With r2SCAN meta-GGA, we obtain for monoclinic AlCo₂CrY₂ (C2/m) (remark: doubtful: it includes the strain energy of another functional's geometry) an energy of mixing ΔE_mix (reference states: Y₂Cr₃Al and Y₂Co₃Al, both in space group R3̄m) of -93.03 meV per atom.